DFT results

Q: What does r2SCAN give for CrNbO4 (No. 119) (+3% biaxial strain in the (001) plane)?
A: The largest single-site spin moment (m_max) is 2.863 μB and the mean in-plane stress (negative in compression) is 11.53 GPa.

Q: What does MS2 give for MnHI (P63/mmc)?
A: The largest single-site spin moment (m_max) is 4.469 μB.

Task: estimate the PBE result for Cr2Mn3B2 (No. 15).
Answer: largest single-site spin moment (m_max) 0.000 μB

Task: estimate the PBEsol result for clinopyroxene CaFeSi2O6.
Answer: largest single-site spin moment (m_max) 3.588 μB